DFT results

When a hydrogen–hafnium defect pair (H_{i}–Hf_{La}) in hexagonal La2O3 (charge -1, spin 1/2, about Cs symmetry, nucleus: La with 7 O at 2.33 to 2.76 Å, 4.07 Å from the atom with the most spin, mean of 2 alike) is calculated with PBEsol on HSE06 geometries (remark: hardly checked against measurements for such a metal; a lower, rearranged state exists; the cell is far too small for this state; the orbital term is left out, and may be large; the isotropic part lacks core polarization), the isotropic HFCC for lanthanum-139 is 12.1 MHz and the ¹³⁹La dipolar hyperfine term A_dip (A∥ = A_iso + 2A_dip) is 0.26 MHz.